Relaxed structures from a DFT study of these cases:
- an N vacancy with added H and F near the interface of Si3N4 on the polar faces of GaN
- an N vacancy near the interface of Si3N4 on the polar faces of GaN

They can include metastable forms and reference structures, such as a clean host or a free molecule. Learned potentials proposed many of the starting structures, and made any amorphous part.

A periodic cell (FGa75H22N145Si50, net moment 1 μB), relaxed in r2SCAN:
293
Lattice="11.4786 0 0 -0.4415 11.4701 0 -0.2932 -0.2245 23.9293" pbc="T T T"
H 7.229 10.311 0.024
N 10.165 1.226 0.444
N 0.038 6.625 0.545
N 9.187 4.398 0.686
N 1.688 0.432 0.837
N 6.996 1.963 0.786
N 3.84 2.712 0.836
N 0.766 3.56 0.836
N 6.136 4.979 0.757
N 2.171 8.856 0.823
N 10.544 9.633 0.777
N 4.304 11.091 0.786
N 3.059 5.776 0.851
N 8.308 7.354 0.925
N 5.268 8.08 0.884
N 7.419 10.405 1.011
Ga 8.74 2.493 1.243
Ga 10.139 7.838 1.341
Ga 9.236 10.97 1.307
Ga 6.529 0.276 1.444
Ga 0.407 1.677 1.359
Ga 5.693 3.169 1.395
Ga 10.957 4.872 1.411
Ga 4.754 6.262 1.396
Ga 1.79 7.03 1.359
Ga 0.846 10.182 1.379
Ga 3.374 0.901 1.452
Ga 2.587 4.087 1.457
Ga 7.849 5.559 1.452
Ga 3.918 9.338 1.487
Ga 7.001 8.614 1.552
N 0.361 1.747 3.335
N 8.8 2.502 3.256
N 10.976 4.837 3.329
N 1.699 7.097 3.344
N 10.111 7.851 3.306
N 9.227 10.943 3.286
N 6.534 0.203 3.394
N 3.475 0.953 3.401
N 5.654 3.261 3.353
N 2.574 4.011 3.4
N 7.878 5.551 3.375
N 4.814 6.325 3.366
N 3.91 9.37 3.403
N 0.821 10.127 3.353
N 7.006 8.619 3.458
Ga 7.015 2.003 3.947
Ga 1.685 0.455 3.984
Ga 10.097 1.241 3.984
Ga 3.901 2.74 4.019
Ga 0.81 3.516 3.993
Ga 9.222 4.263 3.957
Ga 6.093 5.032 3.995
Ga 3.027 5.815 3.978
Ga -0.043 6.606 4.004
Ga 8.356 7.341 4.003
Ga 5.227 8.089 4.04
Ga 2.126 8.868 4.019
Ga 10.537 9.655 3.962
Ga 7.462 10.44 3.989
Ga 4.346 11.163 4.05
N 10.1 1.232 5.947
N 7.01 2.001 5.915
N 0.816 3.526 5.948
N 9.235 4.266 5.902
N 6.096 5.038 5.934
N 3.025 5.822 5.944
N 10.537 9.662 5.922
N 7.464 10.439 5.938
N 1.689 0.467 5.955
N 3.899 2.753 5.966
N -0.056 6.591 5.952
N 8.346 7.353 5.956
N 5.223 8.111 5.971
N 2.135 8.887 5.968
N 4.346 11.169 5.991
Ga 7.88 5.521 6.479
Ga 6.99 8.661 6.528
Ga 6.562 0.226 6.589
Ga 3.449 0.977 6.614
Ga 0.386 1.748 6.616
Ga 8.765 2.494 6.574
Ga 5.669 3.247 6.579
Ga 2.584 4.04 6.598
Ga 10.987 4.801 6.585
Ga 4.786 6.322 6.594
Ga 1.718 7.1 6.601
Ga 10.128 7.895 6.563
Ga 3.898 9.385 6.617
Ga 0.816 10.163 6.621
Ga 9.226 10.923 6.604
N 7.88 5.523 8.401
N 6.554 0.213 8.543
N 8.756 2.503 8.53
N 5.661 3.242 8.526
N 10.992 4.819 8.544
N 4.796 6.331 8.542
N 1.711 7.114 8.544
N 10.109 7.927 8.538
N 7.004 8.668 8.479
N 3.448 0.983 8.561
N 0.396 1.759 8.585
N 2.584 4.051 8.555
N 3.909 9.374 8.555
N 0.82 10.159 8.587
N 9.233 10.928 8.562
Ga 8.325 7.344 8.81
Ga 9.209 4.301 9.088
Ga 6.112 5.029 9.114
Ga 10.099 1.25 9.185
Ga 6.984 1.99 9.199
Ga 3.891 2.765 9.219
Ga 0.843 3.544 9.241
Ga 3.02 5.833 9.207
Ga -0.058 6.633 9.164
Ga 5.263 8.12 9.176
Ga 2.149 8.886 9.235
Ga 7.459 10.436 9.182
Ga 4.327 11.168 9.176
Ga 1.709 0.462 9.271
Ga 10.556 9.71 9.314
F 7.629 6.884 10.552
N 9.195 4.35 11.039
N 10.083 1.296 11.121
N 6.041 4.954 11.057
N -0.131 6.731 11.079
N 5.358 8.129 11.114
N 7.455 10.493 11.132
N 4.285 11.139 11.102
N 1.712 0.47 11.231
N 6.978 1.985 11.172
N 3.859 2.771 11.161
N 0.822 3.593 11.237
N 3.007 5.866 11.152
N 2.185 8.874 11.191
N 10.621 9.841 11.336
Ga 10.961 4.942 11.632
Ga 8.766 2.547 11.697
Ga 7.753 5.371 11.686
Ga 4.813 6.335 11.699
Ga 7.227 8.669 11.743
Ga 6.468 0.173 11.756
Ga 0.371 1.756 11.838
Ga 5.612 3.22 11.806
Ga 1.645 7.11 11.816
Ga 9.907 8.062 11.753
Ga 3.99 9.328 11.758
Ga 3.466 0.985 11.866
Ga 2.616 4.101 11.929
Ga 9.164 11.052 11.859
Ga 0.965 10.154 12.015
H 3.703 1.049 13.439
H 0.225 1.548 13.374
N 8.947 2.945 13.559
N 10.763 5.233 13.576
N 8.068 5.796 13.621
N 5.056 6.226 13.602
N 7.017 8.339 13.641
N 5.668 11.25 13.571
N 5.658 3.493 13.699
N 10.043 7.851 13.683
N 2.976 4.34 13.8
N 1.419 7.133 13.75
N 4.054 8.753 13.769
N 9.051 -0.028 13.924
H -0.044 4.549 13.989
H 7.114 5.606 13.963
N 1.557 9.817 13.977
H 6.602 3.455 14.066
Si 9.204 4.536 14.097
H 4.232 9.708 14.12
Si 8.459 7.575 14.187
Si 5.483 7.727 14.218
Si 4.6 4.731 14.316
Si -0.186 6.855 14.292
H 0.454 2.66 14.435
Si 2.393 8.352 14.496
H 9.363 10.959 14.463
Si 5.487 1.105 14.608
Si 6.984 11.096 14.633
Si 8.809 1.673 14.712
N 0.555 3.42 15.115
N 7.239 1.295 15.243
Si 2.206 3.889 15.25
Si 0.888 10.585 15.275
N 1.495 0.792 15.532
N 10.663 10.612 15.71
N 3.36 2.683 15.833
N 9.212 4.339 15.757
N 10.093 1.827 15.902
N 5.702 7.637 15.928
N 8.485 7.845 15.898
N 4.598 0.277 15.996
N -0.366 6.767 16.037
N 6.612 10.137 15.985
N 4.715 4.813 16.068
Si 10.632 3.441 16.167
N 2.818 8.036 16.182
Si -0.122 0.779 16.299
Si 3.011 1.126 16.308
H 9.104 5.136 16.372
N 1.971 5.224 16.41
Si 7.044 8.559 16.495
Si 4.557 3.293 16.926
Si 9.837 7.567 16.931
Si 4.379 7.88 16.933
N 1.303 10.014 16.921
H 6.408 1.967 17.024
Si 5.261 10.78 16.984
Si 3.472 5.345 17.207
Si 0.526 5.72 17.168
Si -0.349 10.179 17.328
N 11.08 4.179 17.614
Si 2.523 9.14 17.627
N 4.274 9.487 17.629
N 5.7 2.299 17.686
N 2.579 1.323 17.948
H 6.821 6.027 17.852
N -0.152 0.296 18.024
N 10.328 8.892 17.973
N 9.409 6.409 18.102
N 4.073 6.647 18.116
N 6.864 0.075 18.202
N 3.534 3.948 18.18
N 7.11 8.722 18.198
H 2.029 0.589 18.367
N 0.617 6.712 18.605
H 8.74 2.111 18.662
Si 7.936 5.969 18.81
Si 2.684 2.706 18.933
Si 7.384 10.324 18.912
Si 5.92 1.245 19.144
N 9.639 2.177 19.133
Si 10.066 3.855 19.056
N 8.361 4.399 19.336
Si 10.361 0.659 19.439
Si 10.578 6.48 19.389
N 2.101 8.82 19.36
N 8.988 10.639 19.534
Si 10.123 9.269 19.676
Si 4.284 6.243 19.838
Si 6.506 8.088 19.755
N 4.979 -0.091 19.961
N 1.305 3.004 19.964
Si 1.615 7.237 19.959
N 3.811 2.277 20.133
N 10.932 4.942 20.083
N 5.438 4.875 20.174
N 2.573 5.824 20.283
N 7.509 6.824 20.272
N 9.91 7.739 20.334
N 4.898 7.884 20.301
N 6.641 9.72 20.344
N 6.403 2.449 20.357
Si 7.121 4.01 20.436
N 2.145 0.291 20.522
Si 1.133 4.624 20.618
N -0.024 9.863 20.638
Si 1.722 10.037 20.606
Si 3.779 0.718 20.801
Si 4.902 3.341 20.754
Si 4.784 9.712 20.817
N 10.994 0.917 21.146
Si 1.137 1.577 21.056
H -0.381 10.683 21.145
Si 8.705 7.345 21.487
H 0.182 8.211 21.537
N 0.716 7.342 21.575
N 3.143 9.852 21.695
Si 7.266 10.07 21.936
N 8.369 0.263 22.157
N 7.371 4.275 22.174
N 0.779 4.809 22.327
N 8.215 8.721 22.335
N 4.525 3.619 22.413
N 9.556 6.003 22.372
N 5.534 10.127 22.423
H 7.568 0.803 22.508
N 4.082 0.923 22.477
Si 9.808 1.242 22.505
N 1.679 2.284 22.539
N 10.124 3.016 22.523
H 5.507 6.107 22.555
Si -0.154 6.217 22.656
Si 8.975 4.376 22.838
Si 5.794 4.709 22.935
Si 3.432 2.392 23.044
Si 0.385 3.333 23.044
Si 4.055 10.814 22.967
H 1.938 8.63 23.73
H 10.18 9.39 23.685
H 7.96 7.292 23.844
H 5.015 7.919 23.794

A periodic cell (FGa75H22N145Si50, net moment 1 μB), relaxed in r2SCAN:
293
Lattice="11.4786 0 0 -0.4415 11.4701 0 -0.2932 -0.2245 23.9293" pbc="T T T"
H 7.232 10.306 0.024
N 10.164 1.226 0.443
N 0.036 6.625 0.547
N 9.186 4.398 0.686
N 1.686 0.43 0.837
N 6.994 1.962 0.784
N 3.839 2.711 0.836
N 0.765 3.56 0.837
N 6.135 4.978 0.758
N 2.169 8.855 0.824
N 10.542 9.632 0.778
N 4.303 11.09 0.785
N 3.057 5.775 0.853
N 8.306 7.354 0.926
N 5.267 8.08 0.885
N 7.418 10.403 1.011
Ga 8.738 2.493 1.242
Ga 10.137 7.837 1.343
Ga 9.235 10.97 1.309
Ga 6.528 0.274 1.443
Ga 0.405 1.676 1.359
Ga 5.692 3.167 1.395
Ga 10.955 4.872 1.412
Ga 4.752 6.262 1.396
Ga 1.788 7.029 1.361
Ga 0.844 10.181 1.38
Ga 3.372 0.9 1.452
Ga 2.586 4.086 1.459
Ga 7.848 5.558 1.452
Ga 3.917 9.337 1.487
Ga 6.999 8.613 1.554
N 0.358 1.744 3.335
N 8.797 2.498 3.254
N 10.974 4.835 3.329
N 1.696 7.094 3.346
N 10.108 7.849 3.307
N 9.224 10.94 3.287
N 6.532 0.2 3.394
N 3.473 0.949 3.401
N 5.652 3.257 3.352
N 2.572 4.008 3.401
N 7.875 5.549 3.376
N 4.811 6.323 3.367
N 3.908 9.367 3.405
N 0.818 10.125 3.355
N 7.003 8.616 3.46
Ga 7.012 2 3.948
Ga 1.682 0.452 3.986
Ga 10.094 1.238 3.985
Ga 3.899 2.736 4.02
Ga 0.806 3.513 3.994
Ga 9.22 4.259 3.954
Ga 6.089 5.028 3.992
Ga 3.024 5.812 3.979
Ga -0.047 6.602 4.005
Ga 8.353 7.338 4.004
Ga 5.224 8.086 4.043
Ga 2.123 8.865 4.021
Ga 10.535 9.652 3.964
Ga 7.459 10.437 3.991
Ga 4.343 11.159 4.05
N 10.097 1.227 5.948
N 7.007 1.996 5.916
N 0.81 3.522 5.948
N 9.232 4.259 5.897
N 6.09 5.03 5.928
N 3.02 5.817 5.944
N 10.534 9.658 5.924
N 7.46 10.434 5.942
N 1.686 0.463 5.957
N 3.895 2.747 5.967
N -0.061 6.587 5.953
N 8.342 7.347 5.958
N 5.221 8.105 5.976
N 2.132 8.882 5.97
N 4.344 11.164 5.992
Ga 7.875 5.51 6.471
Ga 6.988 8.655 6.532
Ga 6.558 0.222 6.59
Ga 3.446 0.97 6.617
Ga 0.383 1.743 6.618
Ga 8.762 2.49 6.577
Ga 5.665 3.241 6.581
Ga 2.578 4.034 6.596
Ga 10.979 4.796 6.588
Ga 4.782 6.312 6.593
Ga 1.713 7.095 6.601
Ga 10.124 7.89 6.565
Ga 3.895 9.38 6.618
Ga 0.812 10.159 6.623
Ga 9.224 10.92 6.606
N 7.869 5.508 8.386
N 6.551 0.207 8.546
N 8.752 2.498 8.53
N 5.657 3.234 8.526
N 10.981 4.815 8.546
N 4.791 6.317 8.541
N 1.702 7.108 8.544
N 10.1 7.922 8.541
N 7.005 8.659 8.49
N 3.447 0.971 8.566
N 0.393 1.753 8.586
N 2.575 4.041 8.551
N 3.906 9.368 8.559
N 0.816 10.153 8.591
N 9.23 10.925 8.565
Ga 8.32 7.32 8.797
Ga 9.195 4.299 9.106
Ga 6.113 5.017 9.123
Ga 10.095 1.249 9.188
Ga 6.982 1.986 9.202
Ga 3.885 2.758 9.216
Ga 0.832 3.541 9.243
Ga 3.009 5.822 9.2
Ga -0.068 6.627 9.168
Ga 5.256 8.104 9.164
Ga 2.145 8.879 9.235
Ga 7.458 10.438 9.182
Ga 4.328 11.16 9.186
Ga 1.707 0.458 9.276
Ga 10.551 9.705 9.316
F 7.686 6.81 10.551
N 9.171 4.348 11.042
N 10.081 1.295 11.124
N 6.031 4.941 11.062
N 2.986 5.855 11.141
N -0.152 6.735 11.082
N 5.379 8.103 11.103
N 7.455 10.488 11.145
N 4.296 11.125 11.118
N 1.714 0.467 11.239
N 6.978 1.979 11.171
N 3.847 2.761 11.156
N 0.808 3.592 11.234
N 2.191 8.866 11.191
N 10.622 9.845 11.342
Ga 10.935 4.94 11.645
Ga 7.294 8.611 11.615
Ga 8.767 2.554 11.702
Ga 4.795 6.312 11.678
Ga 4.003 9.308 11.746
Ga 6.477 0.174 11.772
Ga 0.368 1.759 11.842
Ga 5.6 3.207 11.796
Ga 7.718 5.341 11.794
Ga 1.636 7.104 11.813
Ga 9.92 8.073 11.781
Ga 3.469 0.978 11.873
Ga 2.6 4.09 11.926
Ga 9.164 11.061 11.866
Ga 0.972 10.152 12.017
H 0.228 1.547 13.378
H 3.789 1.081 13.451
N 8.961 2.982 13.55
N 10.811 5.229 13.586
N 8.107 5.811 13.595
N 4.974 6.19 13.578
N 6.99 8.26 13.609
N 5.712 11.313 13.606
N 5.646 3.429 13.708
N 1.432 7.14 13.747
N 10.05 7.862 13.701
N 2.966 4.296 13.796
N 4.063 8.745 13.769
H 6.995 9.233 13.905
N 9.045 0.03 13.956
H 6.61 3.56 14.005
H 0.004 4.551 13.989
N 1.565 9.828 13.977
Si 9.188 4.595 14.082
H 4.26 9.692 14.134
Si 8.484 7.405 14.182
Si 5.407 7.633 14.239
Si 4.592 4.69 14.308
Si -0.173 6.852 14.287
H 0.454 2.659 14.446
Si 2.391 8.361 14.494
H 9.36 11.023 14.497
Si 5.458 1.177 14.603
Si 8.821 1.758 14.732
Si 6.997 11.247 14.715
N 0.566 3.407 15.138
N 7.243 1.399 15.3
Si 2.206 3.881 15.258
Si 0.886 10.595 15.273
N 1.505 0.797 15.536
N 9.228 4.354 15.744
N 10.662 10.632 15.705
N 3.371 2.683 15.845
N 10.099 1.85 15.923
N 5.694 7.648 15.926
N 8.475 7.828 15.879
N 4.603 0.29 16
N -0.359 6.776 16.036
N 6.628 10.145 15.962
N 4.712 4.812 16.062
Si 10.638 3.465 16.169
N 2.818 8.044 16.18
Si -0.115 0.798 16.302
Si 3.016 1.128 16.318
H 9.064 5.122 16.381
N 1.972 5.229 16.406
Si 7.053 8.558 16.494
Si 4.563 3.301 16.938
Si 9.833 7.569 16.919
Si 4.373 7.887 16.942
N 1.295 10.015 16.918
H 6.415 1.988 17.031
Si 5.255 10.785 16.98
Si 3.471 5.348 17.201
Si 0.527 5.73 17.169
Si -0.359 10.188 17.321
N 11.085 4.194 17.621
Si 2.515 9.146 17.626
N 4.271 9.494 17.629
N 5.704 2.308 17.697
H 6.82 6.031 17.851
N -0.151 0.303 18.024
N 2.575 1.328 17.955
N 10.314 8.9 17.961
N 9.408 6.418 18.1
N 4.074 6.648 18.114
N 6.862 0.073 18.192
N 3.532 3.958 18.185
N 7.107 8.727 18.192
H 2.014 0.601 18.37
H 8.755 2.119 18.641
N 0.618 6.724 18.606
Si 7.937 5.973 18.808
Si 2.684 2.714 18.937
Si 7.384 10.329 18.909
Si 5.922 1.248 19.144
N 9.641 2.185 19.136
Si 10.07 3.863 19.058
N 8.362 4.405 19.336
Si 10.361 0.666 19.439
Si 10.578 6.488 19.386
N 2.103 8.826 19.359
N 8.986 10.646 19.531
Si 10.12 9.275 19.668
Si 4.283 6.243 19.838
Si 6.505 8.091 19.754
N 4.98 -0.087 19.96
N 1.305 3.011 19.967
Si 1.614 7.244 19.961
N 3.811 2.283 20.134
N 10.933 4.953 20.087
N 5.439 4.877 20.174
N 2.572 5.831 20.285
N 7.509 6.83 20.27
N 9.909 7.746 20.332
N 4.897 7.888 20.298
N 6.641 9.724 20.34
N 6.406 2.45 20.361
Si 7.123 4.012 20.435
N 2.145 0.297 20.524
Si 1.132 4.631 20.62
N -0.025 9.868 20.628
Si 1.721 10.043 20.604
Si 3.779 0.723 20.801
Si 4.904 3.343 20.757
Si 4.783 9.716 20.816
N 10.993 0.921 21.146
Si 1.136 1.582 21.058
H -0.383 10.687 21.137
Si 8.705 7.35 21.485
H 0.179 8.216 21.537
N 0.715 7.349 21.577
N 3.142 9.856 21.693
Si 7.265 10.074 21.933
N 8.368 0.267 22.155
N 7.371 4.279 22.174
N 0.779 4.813 22.329
N 8.213 8.726 22.334
N 4.526 3.621 22.415
N 9.555 6.008 22.373
N 5.533 10.13 22.42
H 7.567 0.807 22.505
N 4.083 0.925 22.477
Si 9.807 1.245 22.504
N 1.679 2.287 22.541
N 10.125 3.019 22.523
H 5.507 6.109 22.557
Si -0.155 6.222 22.657
Si 8.974 4.38 22.838
Si 5.794 4.711 22.936
Si 3.432 2.394 23.045
Si 0.384 3.337 23.045
Si 4.054 10.816 22.966
H 1.935 8.628 23.732
H 10.178 9.39 23.686
H 7.958 7.291 23.845
H 5.014 7.919 23.795

A periodic cell (FGa75H22N145Si50, charge +2, net moment 1 μB), relaxed in r2SCAN:
293
Lattice="11.4786 0 0 -0.4415 11.4701 0 -0.2932 -0.2245 23.9293" pbc="T T T"
H 7.245 10.292 0.03
N 10.164 1.234 0.445
N 0.037 6.632 0.549
N 9.188 4.406 0.692
N 1.69 0.436 0.844
N 6.997 1.969 0.802
N 3.842 2.717 0.842
N 0.766 3.568 0.84
N 6.135 4.984 0.768
N 2.172 8.86 0.83
N 10.543 9.636 0.785
N 4.306 11.096 0.787
N 3.061 5.779 0.868
N 8.308 7.357 0.937
N 5.271 8.083 0.899
N 7.421 10.404 1.018
Ga 8.743 2.5 1.245
Ga 10.139 7.842 1.347
Ga 9.237 10.975 1.309
Ga 6.532 0.276 1.443
Ga 0.407 1.682 1.356
Ga 5.694 3.174 1.404
Ga 10.956 4.877 1.417
Ga 4.756 6.266 1.407
Ga 1.789 7.034 1.361
Ga 0.847 10.185 1.379
Ga 3.376 0.905 1.454
Ga 2.587 4.088 1.462
Ga 7.849 5.562 1.461
Ga 3.92 9.341 1.489
Ga 7.003 8.616 1.565
N 0.362 1.745 3.338
N 8.802 2.505 3.27
N 10.975 4.836 3.341
N 10.11 7.85 3.319
N 9.227 10.941 3.296
N 6.537 0.2 3.402
N 3.478 0.951 3.408
N 5.657 3.262 3.369
N 2.575 4.007 3.41
N 7.88 5.552 3.39
N 4.818 6.321 3.384
N 1.699 7.095 3.353
N 3.913 9.369 3.413
N 0.821 10.127 3.36
N 7.008 8.615 3.476
Ga 7.018 2 3.945
Ga 1.686 0.454 3.977
Ga 10.099 1.24 3.982
Ga 3.904 2.737 4.019
Ga 0.81 3.512 3.99
Ga 9.221 4.265 3.967
Ga 6.1 5.031 4.006
Ga 3.029 5.81 3.973
Ga -0.042 6.604 4.005
Ga 8.358 7.337 4.013
Ga 5.227 8.086 4.046
Ga 2.126 8.867 4.014
Ga 10.538 9.654 3.962
Ga 7.463 10.437 3.992
Ga 4.348 11.161 4.047
N 7.014 1.992 5.928
N 9.229 4.27 5.93
N 3.028 5.81 5.949
N 10.538 9.655 5.934
N 1.693 0.461 5.96
N 10.103 1.225 5.956
N 3.903 2.746 5.978
N 0.817 3.515 5.956
N 6.11 5.032 5.96
N -0.054 6.585 5.964
N 8.348 7.346 5.984
N 5.223 8.1 5.99
N 2.134 8.881 5.972
N 7.463 10.427 5.955
N 4.348 11.164 6
Ga 7.883 5.526 6.515
Ga 6.99 8.648 6.531
Ga 6.562 0.217 6.582
Ga 3.449 0.969 6.608
Ga 0.389 1.736 6.613
Ga 8.771 2.487 6.568
Ga 5.673 3.238 6.573
Ga 2.584 4.029 6.589
Ga 10.993 4.792 6.577
Ga 4.785 6.305 6.587
Ga 1.724 7.092 6.586
Ga 10.132 7.888 6.564
Ga 3.894 9.379 6.603
Ga 0.818 10.16 6.612
Ga 9.227 10.917 6.596
N 8.767 2.496 8.536
N 5.668 3.231 8.537
N 11.004 4.801 8.546
N 7.881 5.541 8.484
N 1.725 7.099 8.54
N 6.992 8.643 8.511
N 6.556 0.197 8.558
N 3.452 0.97 8.573
N 0.4 1.735 8.6
N 2.587 4.031 8.561
N 4.797 6.298 8.553
N 10.117 7.912 8.562
N 3.898 9.363 8.554
N 0.822 10.156 8.596
N 9.227 10.914 8.57
Ga 8.331 7.351 8.842
Ga 9.228 4.289 9.085
Ga 6.112 5.006 9.122
Ga -0.037 6.606 9.137
Ga 5.229 8.091 9.133
Ga 10.102 1.232 9.183
Ga 6.999 1.98 9.17
Ga 3.895 2.751 9.201
Ga 0.847 3.519 9.232
Ga 3.019 5.809 9.197
Ga 2.138 8.871 9.218
Ga 7.46 10.414 9.161
Ga 4.324 11.15 9.161
Ga 1.718 0.451 9.28
Ga 10.558 9.703 9.292
F 7.794 7.126 10.812
N 9.227 4.343 11.036
N 10.081 1.254 11.13
N 6.1 4.936 11.101
N -0.037 6.662 11.064
N 5.235 8.066 11.089
N 7.462 10.41 11.145
N 4.291 11.104 11.108
N 7.005 1.967 11.153
N 3.882 2.759 11.167
N 0.834 3.548 11.241
N 3.026 5.817 11.156
N 2.147 8.85 11.185
N 1.745 0.459 11.278
N 10.62 9.828 11.339
Ga 10.992 4.897 11.639
Ga 6.483 0.175 11.711
Ga 8.791 2.539 11.687
Ga 7.815 5.395 11.675
Ga 4.806 6.256 11.713
Ga 10.18 7.998 11.743
Ga 3.913 9.305 11.75
Ga 5.638 3.172 11.778
Ga 1.701 7.07 11.826
Ga 6.885 8.73 11.762
Ga 3.508 0.976 11.853
Ga 0.368 1.729 11.856
Ga 2.607 4.065 11.926
Ga 9.161 11.021 11.89
Ga 0.977 10.149 12.038
H 0.194 1.541 13.39
N 6.11 -0.057 13.536
H 3.872 1.138 13.454
N 8.929 2.961 13.545
N 10.774 5.224 13.576
N 8.088 5.789 13.617
N 5.144 6.053 13.614
N 10.038 7.83 13.641
N 6.997 8.254 13.574
N 1.417 7.126 13.749
N 4.066 8.655 13.747
N 2.955 4.305 13.8
N 9.032 -0.006 13.937
N 5.57 3.113 13.85
H 7.123 5.61 13.941
H -0.039 4.54 14.007
N 1.59 9.82 13.971
H 6.547 3.302 14.094
Si 9.215 4.538 14.103
H 4.28 9.59 14.134
Si 5.484 7.606 14.222
Si 8.461 7.558 14.169
Si -0.183 6.838 14.297
Si 4.557 4.617 14.37
Si 5.535 1.278 14.543
H 0.444 2.665 14.451
Si 2.389 8.338 14.506
H 9.337 10.979 14.495
Si 6.96 11.18 14.628
Si 8.821 1.709 14.716
N 0.537 3.429 15.127
N 7.231 1.374 15.245
Si 2.172 3.912 15.271
Si 0.898 10.601 15.262
N 1.507 0.813 15.496
N 10.671 10.633 15.68
N 3.363 2.733 15.833
N 9.199 4.341 15.759
N 4.637 0.432 15.894
N 10.093 1.84 15.897
N 5.707 7.645 15.915
N 8.481 7.884 15.861
N 6.59 10.167 15.924
N -0.382 6.782 16.026
N 4.723 4.818 16.087
Si 10.619 3.454 16.19
N 2.812 8.036 16.179
Si -0.114 0.796 16.286
Si 3.007 1.173 16.28
H 9.076 5.134 16.38
N 1.96 5.256 16.4
Si 7.039 8.597 16.472
Si 9.822 7.59 16.924
Si 4.38 7.92 16.922
N 1.297 10.03 16.897
Si 5.269 10.861 16.931
Si 4.536 3.323 16.984
H 6.42 2.043 17.062
Si 3.457 5.384 17.213
Si 0.513 5.744 17.175
Si -0.356 10.197 17.31
N 4.254 9.568 17.536
N 11.078 4.205 17.619
Si 2.514 9.167 17.621
N 5.688 2.337 17.713
H 6.818 6.04 17.842
N 2.586 1.351 17.924
N -0.148 0.317 18.001
N 10.312 8.915 17.951
N 9.399 6.428 18.088
N 4.079 6.686 18.106
N 6.853 0.112 18.172
N 3.496 3.988 18.192
N 7.094 8.761 18.167
H 2.063 0.602 18.352
N 0.609 6.745 18.594
H 8.709 2.141 18.735
Si 7.928 5.984 18.807
Si 2.674 2.722 18.944
Si 7.374 10.36 18.896
N 9.648 2.201 19.118
Si 10.063 3.878 19.069
Si 5.906 1.266 19.16
N 8.361 4.42 19.342
N 2.109 8.846 19.342
Si 10.365 0.681 19.43
Si 10.571 6.505 19.385
N 8.983 10.668 19.507
Si 6.506 8.119 19.741
Si 10.113 9.293 19.662
Si 4.286 6.268 19.841
N 4.978 -0.079 19.954
N 1.304 3.022 19.97
Si 1.611 7.264 19.956
N 3.83 2.285 20.11
N 10.936 4.971 20.08
N 5.433 4.893 20.167
N 2.571 5.853 20.272
N 7.503 6.853 20.257
N 9.899 7.764 20.322
N 4.897 7.917 20.28
N 6.644 9.75 20.328
N 6.41 2.466 20.367
Si 7.121 4.03 20.446
N 2.145 0.316 20.507
Si 1.134 4.647 20.623
N -0.025 9.886 20.607
Si 1.721 10.062 20.595
Si 3.779 0.73 20.802
Si 4.902 3.358 20.76
Si 4.782 9.73 20.816
N 10.992 0.931 21.139
Si 1.133 1.592 21.062
H -0.384 10.7 21.124
Si 8.699 7.367 21.484
H 0.169 8.23 21.527
N 0.708 7.364 21.565
N 3.139 9.874 21.684
Si 7.263 10.093 21.93
N 8.366 0.284 22.149
N 7.367 4.298 22.18
N 0.78 4.827 22.329
N 8.209 8.744 22.328
N 4.52 3.633 22.415
N 9.553 6.023 22.369
N 5.532 10.143 22.413
H 7.563 0.828 22.491
N 4.081 0.937 22.476
Si 9.805 1.257 22.505
N 1.679 2.297 22.542
N 10.124 3.032 22.523
H 5.497 6.119 22.566
Si -0.157 6.235 22.657
Si 8.973 4.393 22.843
Si 5.79 4.722 22.946
Si 0.384 3.349 23.047
Si 4.053 10.827 22.967
Si 3.431 2.404 23.051
H 1.939 8.634 23.737
H 10.178 9.393 23.693
H 5.021 7.917 23.809
H 7.958 7.287 23.855
